Calculated properties

At the optB88-vdW level, CuCoS₂ (space group P2₁/m) shows a volume of 16.3 Å³ per atom.